Within PBEsol in Quantum ESPRESSO on VASP's geometries, an α-In2Se3-type monolayer of GaInTe3 (Te-Ga-Te-In-Te from the bottom) (relaxed from a polar start, fourfold metal below and sixfold above) (remark: not checked against measurements) is found to have a 2D polarization Pz (+z upward, normal to the layers) of -7.92 pC/m.